DFT results

CuMg2InS4 in I-42m, (110) surface, ending in CuInS2 over S, from the bulk band edges by r2SCAN → electron affinity 4.14 eV
cubic Cs2RbBiF6 in Fm-3m, #225, (100) slab, outermost layer RbBiF4, subsurface F, from the bulk band edges by HSE06 → electron affinity -1.10 eV
weberite-type La3NbO7 in Pnma, #62, (100) slab, outermost layer a half layer of O, subsurface LaNb, a half layer of O, La4O6 and 4 O, from the bulk band edges by HSE06 → electron affinity 1.78 eV
triclinic Bi2AlSe2BrCl4 in P-1, #2, (101) slab, outermost layer a half layer of Br, subsurface Cl, from the bulk band edges by HSE06 → electron affinity 5.10 eV
tetragonal HfTiO4 in I-4m2, #119, (101) slab, outermost layer O, subsurface Hf, from the bulk band edges by HSE06 → electron affinity 3.24 eV
monoclinic Ca2Fe7O11 in C2/m, #12, (110) slab, outermost layer O, subsurface Ca, from the bulk band edges by r2SCAN → electron affinity 3.07 eV
antarcticite (CaCl2·6H2O), (0001) slab, outermost layer 3 H, subsurface 3 O, from the bulk band edges by r2SCAN+rVV10 → electron affinity 2.18 eV
half-Heusler ZrRhBi, (100) slab, outermost layer a half layer of Rh, subsurface ZrBi, from the bulk band edges by HSE06 → electron affinity 2.90 eV
monoclinic Ba2B2O5 in P21/c, #14, (001) slab, outermost layer a half layer of O, subsurface BO, B, BaO2, Ba, O, O, Ba, BaO2, B, BO, 2 O and BO, from the bulk band edges by HSE06 → electron affinity 0.30 eV
Sr2Fe2OSe2F2 in I4/mmm, (001) surface, ending in half a plane of Se over Fe2O, from the bulk band edges by HSE06 → electron affinity 3.94 eV
trigonal Mg2Ga2Se3S2 in P-3m1, #164, (0001) slab, outermost layer Se, subsurface Ga, from the bulk band edges by HSE06 → electron affinity 3.75 eV
orthorhombic CaB3O5(OH) in Pna21, #33, (100) slab, outermost layer O, subsurface H, from the bulk band edges by HSE06 → electron affinity 0.68 eV
monoclinic PdSiS3 in C2/m, #12, (100) slab, outermost layer S, subsurface S and Pd, from the bulk band edges by r2SCAN+rVV10 → electron affinity 4.78 eV
trigonal BaGe4O9 in P321, #150, (10-11) slab, outermost layer a half layer of O, subsurface Ge2O3, from the bulk band edges by r2SCAN → electron affinity 3.76 eV
monoclinic Be2Ge2AsP3 in C2, #5, (11-1) slab, outermost layer P, subsurface BeGe, from the bulk band edges by HSE06 → electron affinity 4.23 eV
rhombohedral Ca2Ti7O16 in R-3, #148, (0001) slab, outermost layer 3 O, subsurface 3 Ti, from the bulk band edges by r2SCAN → electron affinity 4.58 eV
C6H2Cl4InN2S4 in Cmcm, (110) surface, ending in Cl (out of N2H2Cl) over 2 Cl (out of S2Cl2), In, 2 S (out of S2Cl2), N2H2 (out of N2H2Cl) and C4Cl, from the bulk band edges by HSE06 → electron affinity 6.08 eV
Hg2Cd2ZnSe5 in I-4m2, (1110) surface, ending in Hg2Cd2ZnSe5 over Hg2Cd2ZnSe5, from the bulk band edges by r2SCAN+rVV10 → electron affinity 5.35 eV
monoclinic InSbS4 in P2/m, #10, (011) slab, outermost layer a half layer of Sb, subsurface 2 S, from the bulk band edges by HSE06 → electron affinity 5.10 eV
Ag2PdO2 in Immm, (011) surface, ending in Ag over O, from the bulk band edges by HSE06 → electron affinity 4.94 eV
rhombohedral MoF3 in R-3c, #167, (0001) slab, outermost layer a half layer of Mo, subsurface 3 F, from the bulk band edges by r2SCAN+U → electron affinity 2.97 eV
monoclinic Cs6Cr2O7 in P21/c, #14, (10-2) slab, outermost layer CsO, subsurface Cs, from the bulk band edges by HSE06 (remark: The ionisation energy lies outside the usual range, so it may be wrong) → electron affinity -1.14 eV
tetragonal BaCu2O2 in I41/amd, #141, (101) slab, outermost layer a half layer of Cu, subsurface BaO, from the bulk band edges by HSE06 → electron affinity 0.74 eV
KSb2Se4 in P-1, (001) surface, ending in Sb over Se, from the bulk band edges by HSE06 → electron affinity 3.32 eV